First-principles data

Compound & Space group & Case & Method & Result \\
\hline
hexagonal SnPd6Sb2(10-10) surface & P-62m & 12.9 Å thick & r2SCAN & mean nearest-neighbor separation 2.676 Å; z_max − z_min of the slab's atomic positions 10.85 Å; minimum distance between any two atoms 2.595 Å \\
Zn6Ag3Au2 & - & film with its surfaces parallel to the (001) planes, ca. 10 Å thick, in the ordered crystal's own setting, outermost Au sites occupied by Pt & PBEsol & mean nearest-neighbor separation 2.535 Å; thickness t measured between outermost atomic centres 7.740 Å; distance from a substituent to the closest unsubstituted atom of the slab 2.431 Å \\
Al5Ni2Ti & - & film with its surfaces parallel to the (100) planes, ca. 8 Å thick, in the ordered crystal's own setting, outermost Al sites occupied by Si & PBEsol & mean nearest-neighbor separation 2.453 Å; thickness t measured between outermost atomic centres 6.029 Å; distance from a substituent to the closest unsubstituted atom of the slab 2.350 Å \\
orthorhombic Pd3PtMg2(100) surface & Cmmm & 4.0 Å thick & r2SCAN & mean nearest-neighbor separation 2.690 Å; z_max − z_min of the slab's atomic positions 2.470 Å; minimum distance between any two atoms 2.678 Å \\
tetragonal FeIn2S4 (iron thioindate) & I-42m & (101) slab, 4.9 Å thick & PBEsol & mean nearest-neighbor separation 2.329 Å; z_max − z_min of the slab's atomic positions 3.459 Å; minimum distance between any two atoms 2.284 Å \\
orthorhombic CuInTe2 (copper indium telluride) & Pmn2_1 & (100) slab, 8.8 Å thick & r2SCAN & mean nearest-neighbor separation 2.602 Å; z_max − z_min of the slab's atomic positions 7.086 Å; minimum distance between any two atoms 2.513 Å \\
cubic AlCuNiNb(110) surface & F-43m & 8.5 Å thick & r2SCAN & mean nearest-neighbor separation 2.488 Å; z_max − z_min of the slab's atomic positions 7.182 Å; minimum distance between any two atoms 2.401 Å \\
monoclinic BiIrSe(001) surface & P2_1/c & 9.5 Å thick & r2SCAN & mean nearest-neighbor separation 2.501 Å; z_max − z_min of the slab's atomic positions 7.925 Å; minimum distance between any two atoms 2.362 Å \\
orthorhombic Al3NiCo(010) surface & Imm2 & 5.5 Å thick & PBEsol & mean nearest-neighbor separation 2.409 Å; z_max − z_min of the slab's atomic positions 4.163 Å; minimum distance between any two atoms 2.339 Å \\
rhombohedral CuAg3Co3(11-20) surface & R3m & 4.0 Å thick & PBEsol & mean nearest-neighbor separation 2.452 Å; z_max − z_min of the slab's atomic positions 2.882 Å; minimum distance between any two atoms 2.095 Å \\
Ga2Al3As3Sb2 & Imm2 & (100) surface, 6.2 Å film & HSE06 & mean nearest-neighbor separation 2.516 Å; z_max − z_min of the slab's atomic positions 4.878 Å; minimum distance between any two atoms 2.451 Å \\
monoclinic V2TaN(001) surface & C2/m & 5.6 Å thick & PBEsol & mean nearest-neighbor separation 1.923 Å; z_max − z_min of the slab's atomic positions 4.556 Å; minimum distance between any two atoms 1.802 Å \\
hexagonal Fe3Sc2Si(10-10) surface & P6_3/mmc & 8.5 Å thick & PBEsol & mean nearest-neighbor separation 2.476 Å; z_max − z_min of the slab's atomic positions 7.199 Å; minimum distance between any two atoms 2.290 Å \\
TaW & P-1 & (010) surface, 10.5 Å film & r2SCAN & mean nearest-neighbor separation 2.663 Å; z_max − z_min of the slab's atomic positions 9.124 Å; minimum distance between any two atoms 2.526 Å \\
SnNiSc & - & film with its surfaces parallel to the (100) planes, thickness ~10 Å, Ge replacing the outermost Sn atoms & PBEsol & mean nearest-neighbor separation 2.530 Å; thickness t measured between outermost atomic centres 8.803 Å; distance from a substituent to the closest unsubstituted atom of the slab 2.326 Å \\
tetragonal AlCo4Ti5(110) surface & P4/mmm & 6.1 Å thick & PBEsol & mean nearest-neighbor separation 2.463 Å; z_max − z_min of the slab's atomic positions 4.382 Å; minimum distance between any two atoms 2.333 Å \\
hexagonal NiCo2Ir(11-20) surface & P-6m2 & 6.5 Å thick & r2SCAN & mean nearest-neighbor separation 2.424 Å; z_max − z_min of the slab's atomic positions 5.175 Å; minimum distance between any two atoms 2.346 Å \\
orthorhombic Cu2LiKCl4(100) surface & I222 & 12.7 Å thick & HSE06 & mean nearest-neighbor separation 2.289 Å; z_max − z_min of the slab's atomic positions 13.33 Å; minimum distance between any two atoms 2.101 Å \\
orthorhombic InSc2N3(010) surface & Pmmn & 9.1 Å thick & r2SCAN & mean nearest-neighbor separation 2.218 Å; z_max − z_min of the slab's atomic positions 6.920 Å; minimum distance between any two atoms 2.167 Å \\
tetragonal CdAs2 (cadmium diarsenide) & P4_12_12 & (001) slab, 15.4 Å thick & HSE06 & mean nearest-neighbor separation 2.483 Å; z_max − z_min of the slab's atomic positions 13.43 Å; minimum distance between any two atoms 2.400 Å \\
MoP (molybdenum phosphide) & - & film with its surfaces parallel to the (110) planes, thickness ~8 Å, As replacing the outermost P atoms & PBEsol & mean nearest-neighbor separation 2.370 Å; thickness t measured between outermost atomic centres 7.196 Å; distance from a substituent to the closest unsubstituted atom of the slab 2.503 Å \\
monoclinic GaCu2Y2(010) surface & C2/c & 8.1 Å thick & r2SCAN & mean nearest-neighbor separation 2.617 Å; z_max − z_min of the slab's atomic positions 6.848 Å; minimum distance between any two atoms 2.407 Å \\
orthorhombic Ni2PdB(001) surface & Cmcm & 13.3 Å thick & r2SCAN & mean nearest-neighbor separation 2.080 Å; z_max − z_min of the slab's atomic positions 12.26 Å; minimum distance between any two atoms 1.992 Å \\
double perovskite strontium copper tungstate(100) surface & - & 5.4 Å thick & r2SCAN & mean nearest-neighbor separation 1.931 Å; z_max − z_min of the slab's atomic positions 5.374 Å; minimum distance between any two atoms 1.746 Å \\
monoclinic ordered CaS0.8Se0.2(010) surface & C2/m & 8.0 Å thick & HSE06 & mean nearest-neighbor separation 2.740 Å; z_max − z_min of the slab's atomic positions 6.443 Å; minimum distance between any two atoms 2.709 Å \\
cubic InPdPtCa(110) surface & F-43m & 4.7 Å thick & r2SCAN & mean nearest-neighbor separation 2.760 Å; z_max − z_min of the slab's atomic positions 3.219 Å; minimum distance between any two atoms 2.724 Å \\
orthorhombic TlLu2F7(100) surface & Cmmm & 3.4 Å thick & HSE06 & mean nearest-neighbor separation 2.183 Å; z_max − z_min of the slab's atomic positions 2.875 Å; minimum distance between any two atoms 2.004 Å \\
Mo2CoB2 & - & (100) film, about 11 Å thick, with Fe for the outermost Co & PBEsol & mean nearest-neighbor separation 2.060 Å; thickness t measured between outermost atomic centres 9.653 Å; distance from a substituent to the closest unsubstituted atom of the slab 2.124 Å \\
D019 Fe3Ga & P63/mmc & (10-10) surface, 4.4 Å film & PBEsol & mean nearest-neighbor separation 2.369 Å; z_max − z_min of the slab's atomic positions 3.054 Å; minimum distance between any two atoms 2.323 Å \\
Zn4Ca5Ge & - & film with its surfaces parallel to the (110) planes, ca. 10 Å thick, in the ordered crystal's own setting, outermost Ca sites occupied by Sr & PBEsol & mean nearest-neighbor separation 3.039 Å; thickness t measured between outermost atomic centres 8.645 Å; distance from a substituent to the closest unsubstituted atom of the slab 3.115 Å \\
orthorhombic NaO (sodium peroxide) & Immm & (100) slab, 12.5 Å thick & HSE06 & mean nearest-neighbor separation 1.893 Å; z_max − z_min of the slab's atomic positions 10.52 Å; minimum distance between any two atoms 1.476 Å \\
hexagonal Ag2Ba2AsSb(11-20) surface & P-6m2 & 9.4 Å thick & r2SCAN & mean nearest-neighbor separation 2.852 Å; z_max − z_min of the slab's atomic positions 7.529 Å; minimum distance between any two atoms 2.566 Å \\